Within r2SCAN, the A15 Nb3Ge(221) surface (space group No. 223) is found to have a surface energy of 2.06 J/m².
The (010) surface of ScTi4N5 (space group Immm) was studied in r2SCAN, where its surface energy equals 1.45 J/m².